Relaxed structures from a DFT study of the gas-phase silylation MoOF4 + Si2Cl6 → MoO(SiCl3)F3 + SiCl3F

They can include metastable forms and fragments. Learned potentials proposed many of the starting structures.

A free molecule (3 Cl, 3 F, 1 Mo, 1 O and 1 Si atoms, singlet), relaxed in ωB97X-D3(BJ):
9
pbc="F F F"
Mo 0.433 1.022 0.588
Cl 0.358 -2.489 0.303
Si -0.522 -0.952 -0.695
Cl -2.534 -1.091 -0.568
Cl 0.017 -0.975 -2.642
F 1.817 0.569 -0.545
F -0.944 0.459 1.679
F 1.588 1.118 2.029
O -0.214 2.339 -0.149
